{"compound": "Ru₅Co₂", "space_group": "R-3m, rhombohedral", "method": "PET-OMat-S (machine-learned potential)", "volume per atom [A^3/atom]": 13}
{"compound": "CuAlSeS", "space_group": "Cc, monoclinic", "method": "PET-OMat-S (machine-learned potential)", "volume per atom [A^3/atom]": 20}